Calculated properties

- rutile SnO₂, technetium-on-tin substitution (Tc_Sn), charge 0, spin 3/2, about D2h symmetry, nucleus: Sn with 6 O at 2.06 to 2.07 Å, 3.19 Å from the atom with the most spin, mean of 2 alike: HSE06 hybrid DFT (remark: the isotropic part lacks core polarization) isotropic ¹¹⁹Sn hyperfine coupling a -179 MHz, axial ¹¹⁹Sn hyperfine coupling b (A∥ = a + 2b) -3.99 MHz